Task: estimate the r2SCAN result for Au4BiSb in Amm2.
Answer: reflectance at 450 nm 61 %, reflectance at 550 nm 61 %, reflectance at 633 nm 63 % and reflectance at 650 nm 63 %

Task: estimate the r2SCAN result for SrScGa in P4/nmm.
Answer: density of states at the Fermi energy 0.45 per eV per atom

Task: estimate the r2SCAN+rVV10 result for CsTlSnSe3 in C2/m.
Answer: effective mass of electrons 0.97 m_0

Q: What does r2SCAN+rVV10 give for the 121Sb Mössbauer effect in Cs4Sb2O5 in Cm?
A: The mean IS (vs. InSb) is 0.63 mm/s.